DFT (PBE) gives a neutral Al vacancy (V$_\text{Al}$) (site 1 of 3) in trigonal ordered Ga$_{0.5}$Al$_{0.5}$P (P3m1) (36-site supercell) (remark: doubtful) a total magnetization of the cell of 0.039 μ_B and a maximum atom-resolved spin moment of 0.006 μ_B. DFT (PBEsol) predicts that a neutral Ti vacancy in α-Ti (P63/mmc) (36-atom cell, from the pure elements) has a formation energy of 2.15 eV. As measured, Ti (P63/mmc) has a vacancy formation energy of 1.27 eV. DFT (r2SCAN) predicts that the orthorhombic Ag2 Cl5 Na3 (010) surface (Immm) (thickness t = 8.3 Å) has an EA of 2.76 eV. DFT (r2SCAN) predicts that a neutral Ti vacancy (V$_\text{Ti}$) in titanium(IV) oxide-II (Pbcn) (24-site supercell) has a total magnetization of the cell of 4 μ_B and a maximum atom-resolved spin moment of 0.716 μ_B. DFT-LDA predicts that a neutral Se-on-W antisite (site 1 of 4) in W4SSe7 (P3m1) (36-atom cell) has a calculated HOMO-LUMO energy gap ΔE$_{HL}$ of 0.000 eV. DFT (PBEsol) gives substitutional Cl on the O site (Cl$_\text{O}$) (site 1 of 3) in orthorhombic ditantalum pentoxide (Ta$_{2}$O$_{5}$) (Pbam) (substitution level 1/20) a substitution energy of 3.40 eV. DFT (r2SCAN) predicts that substitutional S on the P site (S$_\text{P}$) (4-fold site) in rhombohedral B1 In1 P2 (R3m) (substitution level 1/14) has a lattice constant a of 3.628 Å, a unit-cell parameter c of 19.01 Å, a mean distance between the dopant and the closest atom of 1.919 Å and a per-atom volume change ΔV/V$_{0}$ of -1.113 %. DFT (PBE) predicts that the (100) surface of Hf4AgIn (C2/m) (5.8 Å film) has a density of electronic states g(E) within roughly 0.2 eV on either side of the Fermi level of 2.479 states/eV per atom. DFT (r2SCAN) gives Sc3InN4 (Pmmm) a calculated width of the largest electronic gap close to E$_{F}$ of 1.010 eV and a calculated HOMO-LUMO energy gap ΔE$_{HL}$ of 1.010 eV. r2SCAN+D3(BJ) predicts that a neutral S vacancy (V$_\text{S}$) (site 2 of 8) in trigonal Mo2 S8 Ta1 W1 (P3m1) (36-site supercell) has a density of electronic states g(E) within roughly 0.4 eV on either side of the Fermi level of 0.136 states/eV per atom. HSE06@PBE predicts that a (001) slab of elemental silicon (Si) (slab thickness 5.4 Å, H-passivated) has a calculated electronic band gap of 2.72 eV. In the lab, bulk Si (Fd-3m) shows a band gap of 1.11 eV (300 K). PBE+D3(BJ) predicts that trigonal S2 Se2 Sn1 Ta1 (P3m1) has a lattice constant a of 3.575 Å and a unit-cell parameter c of 11.86 Å.